At the r2SCAN+rVV10 level, monoclinic BaGeLi₂SSe₃ in Cm shows an electron density of states mass of 0.41 m_e, an effective density of conduction states at 300 K of 6.7e+18 per cm³, a distance to the next conduction band of 2.24 eV, a hole mass of 0.86 m_e, a hole density of states mass of 0.88 m_e and an effective density of valence states at 300 K of 2.1e+19 per cm³.
At the r2SCAN+rVV10 level, monoclinic AgBaScSe₃ in P2₁/m shows an electron density of states mass of 0.71 m_e, an effective density of conduction states at 300 K of 1.5e+19 per cm³, a distance to the next conduction band of 0.26 eV, a hole mass of 0.61 m_e, a hole density of states mass of 0.76 m_e and an effective density of valence states at 300 K of 1.7e+19 per cm³.
According to r2SCAN, K4ZnO3 in P-1 has an electron density of states mass of 0.44 m_e, an effective density of conduction states at 300 K of 7.4e+18 per cm³, a distance to the next conduction band of 1.30 eV, a hole mass of 16 m_e, a hole density of states mass of 15 m_e and an effective density of valence states at 300 K of 1.4e+21 per cm³.
At the r2SCAN level, monoclinic AgAs₃O₈ in C2/m shows an electron density of states mass of 0.46 m_e, an effective density of conduction states at 300 K of 7.9e+18 per cm³, a distance to the next conduction band of 2.50 eV, a hole mass of 6.7 m_e, a hole density of states mass of 13 m_e and an effective density of valence states at 300 K of 1.2e+21 per cm³.